Simulation summary

second activated complex formed when an aqueous HF2⁻ ion cleaves the indium–oxygen bond of the In2O3 model compound InF2(H2O)-OIn(OH)2(H2O), 3 further explicit waters, etchant at 1 mol/L, a path on which the metal first binds the new group; at this point: In-F forms; ωB97M-V/SMD//B3LYP-D4; bond order (Wiberg) of the nascent In–F bond 0.09